Simulation summary

With r2SCAN, we obtain for TlCrOsO₆ (space group #149) a 6s-projected local density of states at the Fermi level per eV per thallium atom of 0.072, a 6p-projected local density of states at the Fermi level per eV per thallium atom of 0.055, a 3d-projected local density of states at the Fermi level per eV per chromium atom of 0.51, a 5d-projected local density of states at the Fermi level per eV per osmium atom of 0.99 and a 2p-projected local density of states at the Fermi level per eV per oxygen atom of 0.20.
Calculations on RbCdBr₃ (space group #62) with r²SCAN+rVV10 yield a main component Vzz of the EFG tensor at Rb of -2.14 ×10²¹ V/m², an electric field gradient asymmetry η at the rubidium nucleus of 0.68, a magnitude of the Rb quadrupole coupling constant of 6.90 MHz, a highest Rb NQR frequency of 3.70 MHz, a main component Vzz of the EFG tensor at Cd of -4.59 ×10²¹ V/m² and an electric field gradient asymmetry η at the cadmium nucleus of 0.72.
With r2SCAN, we obtain for PtAgAu (space group C2/m) a reflectivity for light of wavelength 450 nm of 57 %, a reflectivity for light of wavelength 550 nm of 62 %, a reflectivity for light of wavelength 633 nm of 63 % and a reflectivity for light of wavelength 650 nm of 63 %.
With r²SCAN+rVV10, we obtain for Cs₂TcBr₅F (space group #107) a total magnetic moment per atom of 0.0 μB/atom.